First-principles data

[DFT (LDA)] Cu2GaBSe4 (space group I-4), neutral Ga vacancy, 32-atom cell, from the pure elements: E_form = 2.2 eV
[DFT-PBEsol] orthorhombic PbGe7 (space group Pmm2), Pb_Ge^{0} (site 4 of 5), Pb-rich limit, 32-atom supercell: E_form = 0.8 eV
[DFT-r2SCAN] tetragonal GaAlAg2S4 (space group I-4), v_Ga^{0}, 32-atom supercell, elemental reference states: E_form = 5.0 eV
[DFT-PBE] TaTi3Si4 (space group Pmmm), neutral Ti vacancy (site 1 of 3), 32-atom cell, from the pure elements (remark: doubtful: it includes the strain energy of another functional's geometry): E_form = 1.5 eV
[DFT-r2SCAN] C15 V2Zr, Va_V^{0}, Zr-rich limit, 24-atom supercell: E_form = 2.1 eV
[DFT-PBEsol] rhombohedral Al2PAs (space group R3m), v_P^{0}, 52-atom supercell, elemental reference states (remark: doubtful: it includes the strain energy of another functional's geometry): E_form = 3.9 eV
[RPBE] orthorhombic Zr3HfO8 (space group Amm2), v_O^{0} (site 4 of 6), 24-atom supercell, elemental reference states (remark: doubtful: it includes the strain energy of another functional's geometry): E_form = 5.5 eV
[vdW-DF-C09] orthorhombic MoWTa2Se8 (space group Pmm2), v_Ta^{0} (site 2 of 2), 24-atom supercell, elemental reference states (remark: doubtful: it includes the strain energy of another functional's geometry): E_form = 4.6 eV